In the lab, unstrained WO3 (P21/c) shows a band gap of 2.6 eV (bulk). Calculations on cubic tungsten(VI) oxide (-0.8% (110) biaxial strain) with PBE+rVV10L yield a computed band gap of 0.58 eV.
With PET-MAD-S 1.6 (machine-learned potential), we obtain for InGaP2 (space group P3m1, no. 156) (-1.2% (0001) biaxial strain) a volume of 22.5 Å³/atom.